{"formula": "protolytic ligand substitution of Zn(C2H5)2(g) with (CH3)3CNH2(g) that produces Zn((CH3)3CNH)(C2H5)(g) and releases C2H6(g)", "xc": "PBE0-D3(BJ)//ωB97X-D3(BJ)", "H(products) − H(reactants) at 298 K [kJ mol⁻¹]": -48.9}
{"formula": "the gas-phase protolysis MoCp2Cl2 + HCOOH → Mo(HCOO)CpCl2 + CpH", "xc": "PBE0-D3(BJ)//ωB97X-D3(BJ)", "remark": "the same calculation in ωB97M-V missed its lab check on transition metals' reaction enthalpies", "H(products) − H(reactants) at 298 K [kJ mol⁻¹]": 47.0}
{"formula": "gas-phase reaction Hf(CH3O)(MeCp)2(CH3) + B(OH)(OSiH3)2 → Hf(OB(OSiH3)2)(CH3O)(MeCp)2 + CH4", "case": "second reactant: a molecular model of boron's hydroxyl; surface modeled: silica", "xc": "PW6B95-D3(BJ)//ωB97X-D3(BJ)", "remark": "not checked against measurements", "H(products) − H(reactants) at 298 K [kJ mol⁻¹]": -184.1}
{"formula": "gas-phase formation of B(CH3)(OH)2 and CH4 from B(CH3)2(OH) and H2O by protonolysis", "xc": "PW6B95-D3(BJ)//ωB97X-D3(BJ)", "H(products) − H(reactants) at 298 K [kJ mol⁻¹]": -134.5}
{"formula": "gas-phase formation of TaH3Br2 and HBr from TaH2Br3 and H2 by protonolysis", "xc": "r2SCAN-D4//ωB97X-D3(BJ)", "remark": "the same calculation in ωB97M-V missed its lab check on transition metals' reaction enthalpies", "H(products) − H(reactants) at 298 K [kJ mol⁻¹]": 155.9}
{"formula": "ligand-exchange pathway from Hf(CH3)Cl3 + Al(CH3)3 to Hf(CH3)2Cl2 + Al(CH3)2Cl in the gas phase", "xc": "r2SCAN-D4//ωB97X-D3(BJ)", "remark": "not checked against measurements", "H(products) − H(reactants) at 298 K [kJ mol⁻¹]": 24.6}
{"formula": "gas-phase ligand exchange Sc(Me-amd)Cp2 + SiH3N(CH3)2 → Sc(N(CH3)2)Cp2 + SiH3N(C(CH3)(NCH3))(CH3)", "case": "Me-amd: N,N'-dimethylacetamidinate", "xc": "PBE0-D3(BJ)//ωB97X-D3(BJ)", "remark": "not checked against measurements", "H(products) − H(reactants) at 298 K [kJ mol⁻¹]": 110.2}
{"formula": "protolytic ligand substitution of GaF3(g) with (CH3)3CNH2(g) that produces Ga((CH3)3CNH)F2(g) and releases HF(g)", "xc": "PBE0-D3(BJ)//ωB97X-D3(BJ)", "H(products) − H(reactants) at 298 K [kJ mol⁻¹]": 15.6}